Simulation summary

We ran r2SCAN+rVV10 on r2SCAN geometries on one impact of a neutral 25 eV Xe atom on amorphous SiO2 with 4.1 Si-CH3 per nm² (incident along the normal, on a line that passes 0.98 Å from H 1.2 Å above the top and 1.54 Å from H 1.4 Å above the top, slab at 0 K, at the moment of the greatest force on the projectile) (remark: not checked against measurements; one trajectory, not a mean; a learned potential made the glass) and found that its potential energy change ΔE_pot from the resting slab and far-off projectile is 6.25 eV.
We ran RPBE on r2SCAN geometries on one impact of a neutral 5 eV Cl atom on Br-terminated Si(100)-(2×1) (one Br per dimer atom) (at the instant of maximum force on the projectile, normal incidence onto a 0 K slab, aimed 0.1 Å from the highest Si, flight line 0.77 Å from Br (2.1 Å above the top) and 0.10 Å from Si (at the top)) (remark: not checked against measurements; one trajectory, not a mean) and found that its potential energy change ΔE_pot from the resting slab and far-off projectile is 3.08 eV.
When one impact of a neutral 50 eV Ar atom on a-Si3N4 with F and NH after structural rearrangement (incidence along the surface normal, lateral distance 0.33 Å to the H atom 1.0 Å below the top and 0.78 Å to the N atom 1.8 Å below the top, slab temperature 0 K, at peak projectile force) is calculated with r2SCAN+rVV10 on r2SCAN geometries (remark: not checked against measurements; one trajectory, not a mean; a learned potential made the glass), the potential energy change ΔE_pot from the resting slab and far-off projectile is 11.25 eV.
We ran PBEsol on r2SCAN geometries on one impact of a neutral 35 eV Ar atom on half-monolayer O on Mo(110), (2×1) structure with O in threefold-coordinated hollow sites (incident along the normal, on a line that passes 0.97 Å from Mo 0.1 Å below the top and 1.70 Å from Mo at the top, slab at 0 K, at the moment of the greatest force on the projectile) (remark: not checked against measurements; one trajectory, not a mean) and found that its potential energy change ΔE_pot from the resting slab and far-off projectile is 17.73 eV.